Calculated properties

## ZnO, substitutional C on the O site (C_O), spin state with total moment 0 μB for defect charge +6 and 1 μB for defect charge +5, metastable form of the defect at charge +6
HSE06 results
remark: one charge is never the lowest (negative U); an unsure charge correction; such values missed their lab check
reorganisation energy λ for q = +6, starting at the q = +5 equilibrium geometry: 1.57 eV

## gaseous OsH4, name: osmium tetrahydride
binary-encounter-Bethe (BEB) theory on G0W0 levels//ωB97X-D3(BJ) results
remark: not checked against measurements
10 eV total electron ionisation (EI) cross-section: 0.264 Å²
12 eV total electron ionisation (EI) cross-section: 0.784 Å²
15 eV total electron ionisation (EI) cross-section: 2.17 Å²
20 eV total electron ionisation (EI) cross-section: 4.44 Å²
30 eV total electron ionisation (EI) cross-section: 7.04 Å²
50 eV total electron ionisation (EI) cross-section: 8.68 Å²

## Ti [P63/mmc], Be diffusion via vacancies, substituting for Ti, as a complex with a vacant Ti site
r2SCAN results
μ(Be) in the lowest-energy state: 0.02 Bohr magnetons
ΔV_rel (ground state): -14.0 Å^3
nearest beryllium-titanium separation in the lowest-energy state: 2.72 Å

## α-quartz SiO2(0001) with 9.7 F per nm², after adsorption of 2.8 HF per nm², A = 1.44 nm² per surface cell
r2SCAN+rVV10 results
remark: a rebuilt layer, which a real surface needn't reach; from a provisional projection
pre-modification ⟨ICOHP(O–Si)⟩ over unbroken backbonds of outward-displaced surface O coordinated by 1 added H: -9.05 eV
mean ICOHP per surviving O–Si back bond on the modified surface (lifted surface O bonded to 1 of the added H atoms): -9.62 eV

## the reaction NH3* + F* → NH2* + HF* on Si-terminated HfSi(210) (axes b < c < a)
r2SCAN+rVV10//rev-vdW-DF2 results
remark: not checked against measurements
reaction energy E_rxn, non-interacting separate adsorbates: 1.67 eV

## hydroxylated (0001) slab of hexagonal La2O3 bearing 10.0 OH per square nanometer of surface, reaction O-Ti(NMe2)3* + H2O → O-Ti(NMe2)2(OH)* + HNMe2 (co-reactant's ligand exchange; following O-H* + Ti(NMe2)4 → O-Ti(NMe2)3* + HNMe2; the grafted Ti is bonded to one O and one OH of the surface), lateral cell area of 1.20 nm²
transition-state theory on r2SCAN+rVV10 results
remark: this method missed its lab check on barriers; the barrier may be largely the molecule's release from another site
log10(k/s⁻¹) from the adsorbed state at 100 °C: 12.0

## cyclo[C(CH3)(SiH3)CHCHCHCH](ads) → cyclo[C(CH3)(SiH2)CHCHCHCH](ads) + H(ads) on Si-terminated ZrSi2(021), axes ordered c < a < b
r2SCAN+rVV10//rev-vdW-DF2 results
remark: not checked against measurements
reaction energy E_rxn, non-interacting separate adsorbates: -1.04 eV

## HI adsorbed on (110)-oriented, Al/Ni-terminated NiAl after prior adsorption of 7.5 I atoms per nm², lateral cell area: 0.94 nm²
rev-vdW-DF2 results
iodine–hydrogen bond length in the adsorbate: 1.67 Å

## Si:Hf0.5Zr0.5O2, tetragonal P42/nmc, 6.25% cation-site substitution with 1.56% O-site vacancies that are not charge-compensated, fully relaxed, single Hf15Zr15Si2O63 SQS
HSE06 on r2SCAN+rVV10 geometries results
remark: not checked against measurements; the tetragonal cell is distorted, and is tetragonal only on average
offset of the highest occupied level from that of the polar Pca2_1 phase, aligned at the anions: 1.64 eV
conduction band edge relative to that of the polar Pca21 phase, with levels aligned at the anions: 0.09 eV

## amorphous Al2O3 film on amorphous InGaZn4O7, added In atom (bonded to 5 O at 2.02 to 2.32 Å; 2.1 Å into the amorphous Al2O3 from the interface) at In on Al's site (charge 0; 2.1 Å into the amorphous Al2O3 from the interface) in a stack
r2SCAN ΔSCF on HSE06 geometries results
remark: atoms' shifts narrowly missed their lab check; one small model of the interface; includes this model's interface dipole
In 3d XPS peak shift toward higher binding energy from the average position inside the amorphous InGaZn4O7 before the defect is introduced: 0.33 eV

## a-InGaZnO (In:Ga:Zn = 1:4:1), Ga atom (bonded to 4 O; 3.20 Å from the defect) at an O vacancy holding one H (charge +1; as H on metal; the missing O was bonded to 1 In and 2 Ga; nearest metals Ga at 2.1 Å, In at 2.5 Å, Ga at 2.6 Å, Ga at 3.2 Å and Ga at 3.4 Å)
LAK on r2SCAN geometries results
remark: such values missed their lab check; a learned potential made the glass
C_Q(⁷¹Ga): -10.4 MHz

## SF6/hydroxylated bixbyite Y2O3(111), bridging OH density 3.1 nm⁻², coverage 0.52 per nm², reacted: split into SF3 (unbound) and 3 × F (on Y), 3 S-F bonds opened
RPBE-D3//r2SCAN+rVV10 results
remark: not checked against measurements; other products may be lower
adsorption energy with surface reaction, referenced to the gas-phase molecule (exothermic negative): -1.20 eV

## inward hopping of O at the Pt (111) facet, weakest-bound atom of a 14.8 atoms/nm² O adlayer (7 per supercell), from its preferred adsorption site to its preferred subsurface site in the top 2.15 Å, others still adsorbed
RPBE on rescaled rev-vdW-DF2 geometries results
remark: not checked against measurements; metastable, as a structure with a displaced host atom lies over 1 eV lower; the saddle leads to a state with a displaced host atom; not the effective barrier, as the route passes a lower minimum that would trap the atom
transition-state energy relative to the initial state, excluding zero-point energy: 0.19 eV

## amorphous In-Ga mixed oxide with a molar In-to-Ga ratio of 3:1, O atom (bonded to 4 In; 3.74 Å from the defect) at an O vacancy with one H 2.6 Å away (charge -1; as H on metal; the missing O was bonded to 3 In; the metals nearest to the vacant site are In at 1.6 Å, In at 2.2 Å, In at 2.5 Å, In at 2.8 Å and Ga at 3.0 Å)
r2SCAN results
remark: such values missed their lab check; a learned potential made the glass; it may ionize in a larger cell; metals trap two of the electrons, and in HSE06 such forms are almost never as stable as charge +1
¹⁷O C_Q: 2.45 MHz
asymmetry parameter η of the electric field gradient tensor: 0.12

## reaction Si3H8* + Cl* → SiH3SiH2SiH2* + HCl* on Ru/Si-terminated CsCl-type RuSi(110) precovered with 7.2 Cl per nm², lateral cell area: 0.97 nm²
harmonic transition-state theory on RPBE//rev-vdW-DF2 results
remark: an adsorbed state may be short-lived; the surface itself rearranges; the layer rearranges into a higher form than its reference, and a lower one may exist; the barrier may be too high, as the path starts above the reactants' lowest state; the barrier may be too low, as DFT didn't follow the whole path
log10(k_rev/s⁻¹) at 300 °C, per site at unit coverages: 4.6

## reaction Ni(EtCp)2(g) + SiH3Cl(g) → NiSi(s) + 2 cyclo[C(CHCH3)CHCHCHCH](g) + 2 H2(g) + HCl(g)
rev-vdW-DF2 results
remark: this method missed its lab check, putting depositions too far uphill
reaction energy without zero-point or thermal corrections: 0.98 eV
ΔG_rxn (200 °C, each gas at 1 bar): -1.24 eV
ΔG_rxn (300 °C, each gas at 1 bar): -1.63 eV
ΔG_rxn (400 °C, each gas at 1 bar): -2.03 eV

## aminated monoclinic HfO2(001), with 3.8 bridging NH2 and 3.8 bridging OH per nm², then modified (NH2 replaced by Br: 2.8 per nm²), recoil ejection of Br from the surface, bromine at a depth of 0.15 Å from the slab's highest atom, attached through 2 Br–Hf bonds, recoiling perpendicularly outward, 0 K, 1.06 nm² cell
r2SCAN molecular dynamics results
remark: not checked against measurements; it probably comes clear as an ion, and the cost of making it neutral is counted
outward kinetic energy of escaped bromine (estimated, 5.984 eV recoil): 0.09 eV

## GaN, substitutional Mg on the Ga site paired with substitutional Zn on the Ga site (Mg_Ga–Zn_Ga), most stable geometry for each charge state
HSE06 results
remark: not checked against measurements
minimum principal component of the elastic dipole tensor, charge state -1, Fermi level at the valence band maximum (positive for expansion): 1.7 eV
intermediate principal value of the elastic dipole tensor (positive = expansive) for charge state -1, Fermi level at the VBM: 8.0 eV
largest elastic dipole eigenvalue at charge -1, Fermi energy at the valence-band maximum (positive if the lattice expands): 9.6 eV

## β-Si3N4(0001) with 6.0 NH2 and 6.0 NH per nm², adsorbed product of the step N-SiH(NMe2)2* + H → N-SiH(NMe2)(NMeCH2)* + H2 (earlier: SiH(NMe2)3 binds at N-H and loses NMe2 as HNMe2), coverage 0.67 per nm²
r2SCAN on r2SCAN+rVV10 geometries results
remark: the product may have lower forms
ΔVL on adsorption with respect to the adsorbate-free substrate: 0.30 eV

## monoclinic ZrO2 [P21/c], Au on Zr's site, net spin 0 μB at charge +1 and 1 μB at charge 0
HSE06 results
remark: one charge is never the lowest (negative U); the host also self-traps holes; such energies were too low in their lab check
optical ionization energy (vertical) for hole detrapping from charge +1: 4.34 eV

## surface step Ni(CH2CHCH2)2* → Ni(CH2CHCH2)(CH2CHCH)* + H* on the Ni termination of δ-Ni2Si(100) (cell axes b < a < c) covered beforehand with 2.9 CH2CHCH2 per nm², lateral cell area: 1.05 nm²
harmonic transition-state theory on rev-vdW-DF2 results
remark: this method missed its lab check on clean surfaces' barriers; the layer rearranges into a higher form than its reference, and a lower one may exist; may be too fast, as any rise to the separated fragments isn't counted
log10(k1/s⁻¹), forward step, T = 200 °C: 4.6
log10(k1/s⁻¹), forward step, T = 300 °C: 5.9
log10(k1/s⁻¹), forward step, T = 400 °C: 6.8
log10 of the reactive sticking probability at 300 °C, assuming no blocking by the layer: -5.0

## amorphous InGaZnO4 with 6.9 OH per nm², reaction O-Hf(C5H5)(NMe2)2* + H2O → O-Hf(C5H5)(NMe2)(OH)* + HNMe2 (co-reactant's ligand exchange; following O-H* + HfCp(NMe2)3 → O-Hf(C5H5)(NMe2)2* + HNMe2; the grafted Hf is bonded to two O of the surface), 1.16 nm² cell
transition-state theory on RPBE//r2SCAN+rVV10 results
remark: r2SCAN+rVV10 missed its lab check on barriers; a higher saddle may lie on the way; a lower path may exist; one patch of a glass that a learned potential made; the saddle may be that of another motion
log10(k/s⁻¹) from the adsorbed state at 300 °C: 10.8

## Si dangling bond backed by two Si and one Ge near the interface of the HfO2/SiO2 stack on Si0.75Ge0.25(001) strained to Si, 0.4 Å into the Si0.75Ge0.25 from interface 1, the upper (001) face of Si0.75Ge0.25 against SiO2, total charge 0, reaction: Si• + NH3 → Si-NH2 + H
HSE06 results
remark: one path at one site in one model; the bonds that change differ from those named; the released atom ends up bonded, not free; not checked against measurements
forward barrier height: 1.57 eV

## HfZrO4 [Pc], substitutional Sb on the Hf site (Sb_Hf), spin state with total moment 1 μB for defect charge -2 and 0 μB for defect charge -3, metastable form of the defect at charge -3
HSE06 results
remark: one charge is never the lowest (negative U); the same atoms are lower as another defect; such barriers missed their lab check, and real ones can be far lower
classical electron-capture energy barrier from the crossing of the configuration-coordinate curves, initial charge -2: 0.14 eV

## α-AlF3(01-12) at its fivefold site, ligand transfer F* + TiCl4 → Cl* + TiFCl3, which hands Cl to a top Al atom (originally bonded to 5 F; already with 1 Cl in place of as many F), 1.92 nm² cell
r2SCAN+rVV10 results
remark: other bonds change too; the ligand ends on another atom
ZPE correction to the reaction energy (separated reactants → separated products): -0.01 eV

## alpha-Al2O3, substitutional Mg on the Al site paired with substitutional Y on the Al site (Mg_Al–Y_Al), charge 0, spin 1/2, about C1 symmetry, nucleus: Al with 6 O at 1.80 to 1.99 Å, 1.97 Å from the atom with the most spin
r2SCAN on HSE06 geometries results
spin-up minus spin-down electron count in the atom's Voronoi cell: -0.007 electrons

## H interstitial near the amorphous Al2O3/amorphous SiO2 interface, 0.7 Å from interface 1 in a-SiO2, bonded to 1 O for q = +1 and to 2 Al for q = -1
HISS results
remark: one site in one model; its depth differs with its charge; the same calculation in HSE06 missed its lab check
Et − Ev (+1/-1), a-Al2O3: 4.39 eV

## Ga dangling bond with three N back-bonds plus an added O atom near the interface between SiO2 and the polar faces of Al0.25Ga0.75N, 0.6 Å into Al0.25Ga0.75N from its metal-face (0001) plane, which forms interface 1 with SiO2
HSE06 results
remark: one site in one model; the site was built around H, so may be tight; a lower structure may be missing; the passivant also bonds to other atoms; not checked against measurements
Eb(O) at constant q = 0 (vs. free O atom, Eb > 0 means bound): 4.04 eV
Eb(O) at constant q = -1 (vs. free O atom, Eb > 0 means bound): 6.75 eV
O binding energy Eb (free-atom reference, positive if bound, EF at Al0.25Ga0.75N midgap): 3.65 eV
energy released on binding a free O atom with the Fermi level at the bottom of the Al0.25Ga0.75N conduction band: 6.73 eV

## H-terminated Si(100)-(2×1) (one H per dimer atom) after addition of 1.7 HCl per nm², recoil ejection of H from the surface, primary knock-on atom H, 0.56 Å deeper than the outermost atom, 1 H–Si bond to the slab, directed along the normal toward vacuum, 1.18 nm² cell, 0 K
r2SCAN molecular dynamics results
remark: this method missed its lab check on differences between elements' cohesive energies
recoil energy threshold: 3.60 eV
ratio of threshold recoil energy to frozen-atom removal energy: 1.03

## bare tetragonal SrTiO3(001), TiO2-ended, ordered monolayer of the alcohol C8H18O (R-OH → RO* + H*, R = octyl, H* on a surface anion)
BEEF-vdW on rev-vdW-DF2 geometries results
remark: not checked against measurements; a small difference, which magnifies errors
differential reaction energy per molecule from 3.30 to 4.95 molecules/nm² (negative = favorable): -1.2 eV

## ZrSiO4 [I41/amd], F on O's site next to a vacancy of Zr, charge -3
r2SCAN results
Bader atomic charge at a single O site (distance to defect centre: 2.4 Å): -1.44 e
O Bader charge averaged over 4 atoms located 2.5 Å from the center of the defect: -1.44 e
Bader atomic charge at a single Si site (distance to defect centre: 2.7 Å): 3.19 e
Bader atomic charge at a single Zr site (distance to defect centre: 2.9 Å): 2.74 e
Bader atomic charge at a single Si site (distance to defect centre: 2.9 Å): 3.19 e
Bader atomic charge at a single O site (distance to defect centre: 3.2 Å): -1.44 e

## transition state of the gas-phase protolysis V(N(CH3)2)4 + N2H4 → V(N(CH3)2)3(NH2NH) + HN(CH3)2, along the doublet reaction coordinate
ωB97X-D3(BJ) results
r_H–N (forming bond): 1.21 Å
Mayer bond order of the incipient H···N bond: 0.54